Computed values

Rh2SrO4 (space group #62) by a learned potential, Reuss's bound at 300 K, on a structure that the potential relaxed and DFT didn't -> K_R (300 K, MLIP) 190.3 GPa
CoReCe (space group #74) by a learned potential, Reuss's bound at 300 K, on a structure that the potential relaxed and DFT didn't -> K_R (300 K, MLIP) 134.6 GPa